{"compound": "TiRuRhSn", "space_group": "F-43m, cubic", "method": "PET-MAD-S 1.6 (machine-learned potential)", "volume [Å³ per atom]": 15.5}